Calculated properties

| compound | case | theory | remark | result |
|---|---|---|---|---|
| SiH<sub>3</sub>(NiPr<sub>2</sub>) on the siloxane-terminated α-quartz SiO<sub>2</sub>(0001) surface | intact molecule, surface coverage 0.70 nm^-2 | r2SCAN+rVV10 | not checked against measurements | adsorption energy (negative if bound) -0.45 eV |
| 1,3-dimethylimidazol-2-ylidene adsorbed on diamond(100)-(2×1), with one H on each dimer atom | intact molecule, surface coverage 0.99 nm^-2 | RPBE-D3//r2SCAN+rVV10 | not checked against measurements | adsorption energy (negative if bound) -0.47 eV |
| EtSH adsorbed on fluorinated monoclinic HfO2(001), with 7.6 bridging F per nm² | coverage 0.95 per nm², intact | rev-vdW-DF2//r2SCAN+rVV10 | not checked against measurements; one of several forms of this termination; the surface is metastable, as it has a lower form | adsorption energy (negative if bound) -1.03 eV |
| CH<sub>2</sub> adsorbed on a bare TiN(100) slab | intact molecule, surface coverage 0.86 nm^-2 | rev-vdW-DF2 | the same calculation in r2SCAN+rVV10 missed its lab check | adsorption energy (negative if bound) -3.22 eV |
| surface-bound MoOCl<sub>3</sub> on silicon-terminated tetragonal MoSi<sub>2</sub>(112) | - | rev-vdW-DF2 | this method missed its lab check; some starts fell apart, so it may be short-lived | adsorption energy (negative if bound) -3.14 eV; formation energy (against Mo(s), HCl(g), H2O(g) and H2(g)) -3.56 eV |
| WOCl on the (110) surface of tungsten | - | optB88-vdW//rev-vdW-DF2 | the same calculation in rev-vdW-DF2 missed its lab check | adsorption energy (negative if bound) -6.56 eV; formation energy (against W(s), HCl(g), H2O(g) and H2(g)) -2.79 eV |
| 1,2,4-triazole adsorbed on Si(100)-(2×1), with one H on each dimer atom | intact molecule, surface coverage 0.85 nm^-2 | rev-vdW-DF2//r2SCAN+rVV10 | not checked against measurements | adsorption energy (negative if bound) -0.26 eV |
| AlH3 adsorbed on Cu(111) | - | rev-vdW-DF2 | this method missed its lab check; some starts fell apart, so it may be short-lived | adsorption energy (negative if bound) -1.79 eV; formation energy (against Al(s) and H2(g)) -0.40 eV |
| CH<sub>4</sub> adsorbed on CH<sub>3</sub>-precovered Ru(0001) with 6.9 CH<sub>3</sub> per nm² | periodic surface cell of 1.02 square nanometres | RPBE//rev-vdW-DF2 | the same calculation in rev-vdW-DF2 missed its lab check on clean surfaces | adsorption energy (negative if bound) 0.15 eV; change in adsorption energy from the clean surface (positive if weaker) 0.05 eV |
| Ta(CH<sub>3</sub>)<sub>3</sub>Cl<sub>2</sub> adsorbed on the Si-terminated TaSi<sub>2</sub>(10-12) surface | - | optB88-vdW//rev-vdW-DF2 | the same calculation in rev-vdW-DF2 missed its lab check | adsorption energy (negative if bound) -1.09 eV; formation energy (against Ta(s), CH4(g), HCl(g) and H2(g)) -0.48 eV |
| MoOF on the (321) surface of molybdenum | - | rev-vdW-DF2 | this method missed its lab check | adsorption energy (negative if bound) -6.45 eV; formation energy (against Mo(s), HF(g), H2O(g) and H2(g)) -2.91 eV |
| dicobalt hexacarbonyl tert-butylacetylene adsorbed on β-Si3N4(0001) with 6.0 F and 6.0 NH per nm² | coverage 0.67 per nm², intact | rev-vdW-DF2//r2SCAN+rVV10 | not checked against measurements | adsorption energy (negative if bound) -0.73 eV |
| Ga(iPr)3 adsorbed on hydroxylated α-Al2O3(0001), with 15.3 bridging OH per nm² | intact molecule, surface coverage 0.73 nm^-2 | r2SCAN+rVV10 | not checked against measurements | adsorption energy (negative if bound) -1.13 eV |
| Ta(NMe2)5 adsorbed on bare RuAl(110) | intact molecule, surface coverage 1.00 nm^-2 | rev-vdW-DF2 | the same calculation in r2SCAN+rVV10 missed its lab check; at best metastable, as a reacted form is lower in r2SCAN+rVV10 | adsorption energy (negative if bound) -1.36 eV |
| SiCl<sub>3</sub>I(ads) on the mixed Si–Ti termination of C54-TiSi<sub>2</sub>(131) (unit cell edges a < b < c) | - | RPBE//rev-vdW-DF2 | the same calculation in rev-vdW-DF2 missed its lab check; an adsorbate has partly split; some starts fell apart, so it may be short-lived | adsorption energy (negative if bound) -0.79 eV; formation energy (against HCl(g), SiH4(g), HI(g) and H2(g)) -3.41 eV |
| atomic N adsorbed on Ge(100)-(2×1), with one Cl on each dimer atom | coverage 0.78 per nm² | rev-vdW-DF2//r2SCAN+rVV10 | not checked against measurements; distant slab atoms move, so it may depend on the cell's size; a bond of the surface opens | adsorption energy (negative if bound) -4.04 eV; adsorption energy (against half a free N2 molecule) 1.12 eV |